Simulation summary

SevenNet-0+D3(BJ) (machine-learned potential) run on BaClSb (space group Cc, No. 9), under uniaxial strain of +1% in the [010] direction (remark: doubtful: it relaxed to a cell whose proportions differ from the given one's by over 8%) finished: strain energy per atom = 0.079 meV per atom, uniaxial stress σ (positive in tension) = 0.073 GPa
DFT (PBEsol) run on O8Ti3Zr (space group P-4m2, No. 115), uniaxial [110] strain of +1.5%, laterally clamped finished: strain energy per atom = 2.121 meV per atom, uniaxial stress σ (positive in tension) = 4.198 GPa
rigid-ion Morse (force field) run on BaO6SrZr2 (space group Amm2, No. 38), under uniaxial strain of -0.75% in the [010] direction (remark: doubtful) finished: strain energy per atom = 0.589 meV per atom, uniaxial stress σ (positive in tension) = -1.728 GPa
DFT (PBEsol) run on KLaO6Sn2 (space group P4/mmm, No. 123), under uniaxial strain of +1% in the [001] direction finished: strain energy per atom = 1.023 meV per atom, uniaxial stress σ (positive in tension) = 2.438 GPa
DFT (PBEsol) run on InN4Sc3 (space group I4/mmm, No. 139), under biaxial strain of +2% in the (001) plane finished: strain energy per atom = 10.62 meV per atom, direction-averaged in-plane stress σip (positive for tension) = 7.104 GPa
DFT (PBE) run on YLuO3 (space group R32), -1% biaxial strain in the (11-20) plane finished: strain energy per atom = 2.257 meV per atom, direction-averaged in-plane stress σip (positive for tension) = -2.313 GPa
DFT (PBEsol) run on w-BN (space group P63mc), -3% uniaxial strain along [11-20], other dimensions held finished: strain energy per atom = 16.86 meV per atom, uniaxial stress σ (positive in tension) = -31.15 GPa
SevenNet-0 (machine-learned potential) run on As4CdIn4S (space group R3m, No. 160), under biaxial strain of +0.5% in the (10-10) plane finished: strain energy per atom = 0.285 meV per atom, direction-averaged in-plane stress σip (positive for tension) = 0.311 GPa
DFT (PBE) run on Bi5Sb3 (space group R3m), +1.6% uniaxial strain along [11-20], other dimensions held finished: strain energy per atom = 1.818 meV per atom, uniaxial stress σ (positive in tension) = 1.099 GPa
DFT (LDA) run on Bi2Te (space group P-3m1, No. 164), under biaxial strain of -0.75% in the (0001) plane finished: strain energy per atom = 0.358 meV per atom, direction-averaged in-plane stress σip (positive for tension) = -0.364 GPa
PET-OMat-S (machine-learned potential) run on NbO4V (space group Cmmm, No. 65), under uniaxial strain of +2% in the [010] direction finished: strain energy per atom = 3.352 meV per atom, uniaxial stress σ (positive in tension) = 4.545 GPa
Stillinger-Weber (force field) run on Hg2SeTe (space group R3m), +3% biaxial strain in the (10-10) plane finished: strain energy per atom = 11.39 meV per atom, direction-averaged in-plane stress σip (positive for tension) = 1.940 GPa
PET-OMat-S (machine-learned potential) run on In4SSeTe2 (space group Fmm2, No. 42), under biaxial strain of +1% in the (010) plane finished: strain energy per atom = 0.978 meV per atom, direction-averaged in-plane stress σip (positive for tension) = 0.498 GPa
rigid-ion Morse (force field) run on ZnGeO3 (zinc metagermanate) (space group C2/c, No. 15), uniaxial [001] strain of +3.6%, laterally clamped finished: strain energy per atom = 10.01 meV per atom, uniaxial stress σ (positive in tension) = 6.704 GPa
PET-MAD-S 1.6 (machine-learned potential) run on HfN6NbZr4 (space group Cm, No. 8), under biaxial strain of +3% in the (001) plane finished: strain energy per atom = 29.09 meV per atom, direction-averaged in-plane stress σip (positive for tension) = 12.49 GPa
DFT (r2SCAN) run on Hg2STe (space group P3m1, No. 156), (0001) in-plane biaxial strain of +2%, no out-of-plane cell relaxation finished: strain energy per atom = 7.426 meV per atom, direction-averaged in-plane stress σip (positive for tension) = 1.882 GPa
rigid-ion Morse (force field) run on O4SiSn (space group P21, No. 4), uniaxial [100] strain of +3.6%, laterally clamped (remark: doubtful: it relaxed to a cell whose proportions differ from the given one's by over 8%) finished: strain energy per atom = 2.337 meV per atom, uniaxial stress σ (positive in tension) = 1.368 GPa
SevenNet-0 (machine-learned potential) run on Au2Cu2In3Sn (space group Pmm2, No. 25), under biaxial strain of +1% in the (001) plane finished: strain energy per atom = 0.572 meV per atom, direction-averaged in-plane stress σip (positive for tension) = 0.448 GPa
PET-OMAD-S+D3(BJ) (machine-learned potential) run on B3Ga2P5 (space group Imm2, No. 44), under uniaxial strain of -2.4% in the [001] direction finished: strain energy per atom = 4.433 meV per atom, uniaxial stress σ (positive in tension) = -4.103 GPa
PET-OMAD-S (machine-learned potential) run on Ba2LaNbO6 (space group C2/m, No. 12), under uniaxial strain of -1.5% in the [001] direction finished: strain energy per atom = 1.397 meV per atom, uniaxial stress σ (positive in tension) = -1.833 GPa
MACE-MPA-0+D3(BJ) (machine-learned potential) run on Cd3MgO6Zn2 (space group P3m1, No. 156), +3.38% shear, axes [11-20] and [1-100] finished: strain energy per atom = 1.351 meV per atom, tangential stress = 0.905 GPa
SevenNet-0 (machine-learned potential) run on PdPt3Si4 (space group Pm, No. 6), under uniaxial strain of +2% in the [100] direction finished: strain energy per atom = 1.497 meV per atom, uniaxial stress σ (positive in tension) = 1.533 GPa
PET-OMAD-S+D3(BJ) (machine-learned potential) run on Sn3S2Se4 (space group P3m1), +1.5% uniaxial strain along [1-100] (remark: doubtful: it relaxed to a cell whose proportions differ from the given one's by over 8%) finished: strain energy per atom = 1.359 meV per atom, uniaxial stress σ (positive in tension) = 1.273 GPa
optB88-vdW run on Hf2ZrSe5Te (space group Cm), -3% biaxial strain in the (100) plane finished: strain energy per atom = 11.23 meV per atom, direction-averaged in-plane stress σip (positive for tension) = -2.201 GPa